Computed values

compound & space group & case & functional & remark & result \\
\hline
Ti$_{6}$Rh$_{7}$Ga$_{16}$(100) & Fm$\bar{3}$m & - & r2SCAN & - & surface energy 1.45 J/m2 \\
Er$_{5}$NiS$_{4}$ & I4/m & - & r2SCAN & - & crystallographic density D$_{x}$ 8.27 g/cc; energy above the lowest-energy combination of other phases 29 meV atom⁻¹; Fermi-level density of states 0.58 per eV per atom \\
Tm$_{2}$TeS$_{2}$ & Immm & - & r²SCAN+rVV10 & 4f moments left out & total magnetic moment per atom 0.00 μ_B/atom \\
LaIr2B2 & Fddd & - & r2SCAN & - & crystallographic density D$_{x}$ 11.81 g/cc; energy above the lowest-energy combination of other phases -63 meV atom⁻¹; atomisation energy per atom 6.96 eV per atom; Fermi-level density of states 0.40 per eV per atom \\
Zn$_{26}$SnO$_{27}$ & F$\bar{4}$3m & - & HSE06 & - & calculated electronic band gap E$_{g}$ with SOC included 1.11 eV; crystallographic density D$_{x}$ 5.70 g/cc; energy above the lowest-energy combination of other phases 41 meV atom⁻¹ \\
K2NiF4-type Rb$_{2}$MgF$_{4}$ & I4/mmm & - & TDDFT on the F centre (PBE0, in an embedded cluster) & - & mean F-band absorption energy E$_{abs}$ from time-dependent DFT 3.45 eV; position of the lowest-energy component of the F-center band from time-dependent DFT 3.388 eV; energy splitting ΔE of the F center's optical absorption band in TDDFT 0.17 eV \\
ZnBe3Se4 & P-43m & neutral Se vacancy, Se-rich & r2SCAN & - & E$_{f}$ 4.31 eV \\
In$_{2}$AsS & P4/mmm & - & r2SCAN & - & shear elastic modulus 41 GPa; Young modulus 103 GPa \\
Mn$_{3}$Ga$_{2}$O$_{8}$(111) & C2/m & - & r²SCAN+U+rVV10 & - & surface energy 1.26 J/m2 \\
MgNbO$_{4}$ & P$\bar{1}$ & - & G0W0 from r²SCAN & - & one-shot GW band gap 5.29 eV \\
Rb2ZrTe3O12 & R-3m & - & r2SCAN & - & shear elastic modulus 83 GPa; Young modulus 201 GPa \\
lithium fluorosulfonate & C2/m & - & the RPA on parting layers (on PBEsol's orbitals, with r²SCAN's spacing and relaxation) & - & RPA exfoliation energy 8.0 meV Å⁻² \\
Hf$_{3}$Ge & P4$_{2}$/n & F$_\text{i}$ & r2SCAN & - & F–host binding energy for a single guest atom 3.63 eV; partial atomic volume of a single added F atom 7.3 Å^3; Δμ$_{tot}$ of the cell upon incorporation of a single F atom 0.00 μB \\
W5Mo3 & P4/mmm & (103) surface & r2SCAN & - & surface energy 3.56 J/m2 \\
silver indium tungstate & P2/c & - & r²SCAN+rVV10 & - & crystallographic density D$_{x}$ 8.00 g/cc; energy above the lowest-energy combination of other phases -27 meV atom⁻¹; atomisation energy per atom 5.78 eV per atom \\
Cs$_{4}$SBr$_{2}$ & I4$_{1}$/amd & - & r²SCAN+rVV10 & - & total magnetic moment per atom 0.00 μ_B/atom \\